Crystal, Symmetry, Theory, Theoretical density [g cm⁻³], Energy above the lowest-energy combination of other phases [meV/atom], E_coh per atom [eV per atom], DOS at the Fermi level [per eV per atom]
Sc4GeS3, I4/mmm, DFT (r2SCAN), 3.90, -6, 5.46, 0.37